Within PBEsol, Sb incorporated on the C sublattice (Sb_C) in 4H-silicon carbide (4H, on C(h), q = 0, 2S = 1) (remark: from a small supercell, whose images affect the defect strongly) is found to have a distance from Sb to Si (the 2 nearest Si) of 2.31 Å and a distance from Sb to Si (the 3rd to 4th nearest Si) of 2.33 Å.